Simulation summary

We ran r2SCAN meta-GGA on a dilute Ni solute in FeGe2 (I4/mcm) and found that its enthalpy of solution of Ni is -0.10 eV, its nickel solution energy E_sol at saturation is 0.43 eV and its Ni solute misfit volume ΔV is -0.3 Å^3. We ran r2SCAN meta-GGA on a dilute Ni impurity in Ti₂TaC₃ (Pnma) and found that its enthalpy of solution of Ni is 1.84 eV, its nickel solution energy E_sol at saturation is 2.12 eV and its Ni solute misfit volume ΔV is 7.2 Å^3.